## tetragonal TiNbWAl5 in #123, point defect Re_{W}, 1 in 4
WC results
remark: doubtful: it includes the strain energy of another functional's geometry
substitution energy E_sub: 0.12 eV

## tetragonal CuTiGe in #139, point defect Ga_{Ge}, 1 in 18
MACE-MPA-0 (machine-learned potential) results
substitution energy E_sub: 0.49 eV

## triclinic Pb7S2Se3Te2 in #2, point defect Sb_{Se} (site 1 of 2), 1 in 6
BEEF-vdW results
remark: doubtful: it includes the strain energy of another functional's geometry
substitution energy E_sub: 1.96 eV

## monoclinic LiSr2SiO4F in #11, point defect Zn_{Li}, 1 in 4
DFT (r2SCAN) results
substitution energy E_sub: 4.29 eV

## triclinic Pb4Sn3S2Te5 in #1, point defect Al_{Sn} (next to 3 S and 3 Te), 1 in 6
vdW-DF-cx results
remark: doubtful: it includes the strain energy of another functional's geometry
substitution energy E_sub: 0.07 eV

## SrMg2PtSi in I4mm, Ag substituting for Pt, 1 in 5
DFT (LDA) results
remark: doubtful: it includes the strain energy of another functional's geometry
substitution energy E_sub: 1.40 eV

## trigonal Ge3N4 in #159, point defect Co_{Ge} (site 1 of 2), 1 in 12
DFT (PBEsol) results
remark: doubtful
substitution energy E_sub: 3.02 eV

## L12 VPd3, point defect In_{V}, 1 in 8
DFT (r2SCAN) results
remark: doubtful
substitution energy E_sub: -0.93 eV

## tetragonal YC2, point defect Nb_{Y}, 1 in 8
hybrid DFT (HSE06) results
substitution energy E_sub: 2.60 eV

## hexagonal Zr2InN in #194, point defect Sc_{Zr}, 1 in 16
PET-OMAD-S (machine-learned potential) results
substitution energy E_sub: -0.29 eV

## Sc2AsSb in R-3m, Te substituting for Sb, 1 in 7
hybrid DFT (HSE06) results
remark: doubtful: it includes the strain energy of another functional's geometry
substitution energy E_sub: -0.85 eV

## In5AlNP5 in P1, O substituting for N, 1 in 4
MACE-MPA-0 (machine-learned potential) results
substitution energy E_sub: -2.66 eV

## Mg2SiO4 in Fd-3m, Sc substituting for Mg, 1 in 8
hybrid DFT (HSE06) results
remark: doubtful: it includes the strain energy of another functional's geometry
substitution energy E_sub: 0.50 eV

## TaPt12In3 in P4/mmm, Zn substituting for In (site 1 of 2), 1 in 6
DFT (r2SCAN) results
substitution energy E_sub: 0.38 eV

## orthorhombic NaCNS in #62, point defect Cl_{S}, 1 in 8
DFT (LDA) results
remark: doubtful: it includes the strain energy of another functional's geometry
substitution energy E_sub: 1.12 eV

## L12 Pt3In, point defect Fe_{In}, 1 in 8
SevenNet-0 (machine-learned potential) results
substitution energy E_sub: 1.02 eV

## hexagonal Y5Si3 in #193, point defect Re_{Si}, 1 in 12
r2SCAN+SOC results
remark: doubtful: it includes the strain energy of another functional's geometry
substitution energy E_sub: 2.99 eV

## CdHg3Zn2S6 in P3m1, B substituting for Zn (site 2 of 2), 1 in 6
WC results
remark: doubtful: it includes the strain energy of another functional's geometry
substitution energy E_sub: 2.66 eV

## TiAl3-type Pd3In in I4/mmm, Ti substituting for In, 1 in 8
hybrid DFT (HSE06) results
substitution energy E_sub: -0.21 eV

## orthorhombic WP, point defect Ag_{W}, 1 in 16
DFT (r2SCAN) results
substitution energy E_sub: 2.18 eV

## KNaS in Pnma, Br substituting for S, 1 in 8
DFT (PBEsol) results
substitution energy E_sub: 0.84 eV

## monoclinic ZnCN2 in #5, point defect Ge_{N}, 1 in 16
DFT (LDA) results
remark: doubtful: it includes the strain energy of another functional's geometry
substitution energy E_sub: 4.77 eV

## tetragonal CuAlS2 in #115, point defect Te_{S}, 1 in 32
SevenNet-0 (machine-learned potential) results
substitution energy E_sub: 1.45 eV

## Al4P3As in P3m1, Sb substituting for As, 1 in 4
DFT (r2SCAN) results
substitution energy E_sub: 1.33 eV